TaNb2Mo5 (I4/mmm), neutral Mo-on-Nb antisite, 32-atom cell, from the pure elements; r2SCAN meta-GGA; energy of formation 0.15 eV
(1 0 0) monoclinic AlN$_6$Sc$_4$Y surface (#12), 9.5 Å film; PET-OMat-S+D3(BJ) (machine-learned potential) (remark: doubtful: the cell's symmetry or starting geometry may have kept it from a lower structure); surface formation energy 3.03 J m-2
orthorhombic AsIn$_3$P$_2$ (#25), neutral P vacancy defect (site 1 of 3), 24-atom cell; r2SCAN meta-GGA (remark: doubtful: the moment doesn't fit the electron count, so bands are partly filled on this k-mesh); cell spin magnetic moment 0.861 Bohr magnetons; highest spin moment of any atom 0.094 Bohr magnetons
YCuSe2 (P3m1), (11-20) surface, 6.1 Å film; AM05; conduction band minimum below the vacuum level 3.36 eV
monoclinic F$_4$FeMg (#15); PET-OMat-S (machine-learned potential); G$_{Hill}$ 36.53 GPa; Young's modulus E in the Hill approximation 95.22 GPa; ν$_H$ 0.303; isotropic aggregate V$_P$ 5.932 km s⁻¹; v$_t$ (polycrystal) 3.151 km s⁻¹; Debye temperature from elastic wave velocities 461.2 K
cubic copper(I) tetracyanoborate (#215), substitutional Cl impurity at the C site, 1 in 16; DFT-LDA (remark: doubtful: it includes the strain energy of another functional's geometry); substitution energy E$_{sub}$ 1.82 eV
orthorhombic bismuth selenoiodide (#62); r2SCAN meta-GGA; electron effective mass m* 0.33 m0
orthorhombic AlGeMo (#42); PBEsol+DMFT; maximum dynamically screened moment of a d shell in the paramagnetic state 0.179 Bohr magnetons; maximum instantaneous local moment of a d shell 1.761 Bohr magnetons; effective mass enhancement 1.135
Nb₂ReS₈Ta (Imm2, orthorhombic), phosphorus-for-sulfur substitution (site 3 of 4), 1 of 16 replaced; r²SCAN+D3(BJ); unit-cell edge length a 3.273 Å; unit cell dimension b 23.96 Å; cell length c 5.669 Å; mean dopant-site bond length (CN = 3) 2.450 Å; volume change per atom -0.600 %
cubic CuNi$_4$Ta (#216), substitutional Pd impurity at the Ni site, 1 in 16; MS-PBEl (remark: doubtful: it includes the strain energy of another functional's geometry); substitution energy E$_{sub}$ 0.42 eV
CaAuIn2 (Cmcm); r2SCAN meta-GGA; formation energy -0.64 eV/atom
orthorhombic Ba$_3$Pb$_5$ (#63); SG4; mean density of states in a window of roughly ±0.4 eV centred on E$_F$ 0.508 states/eV per atom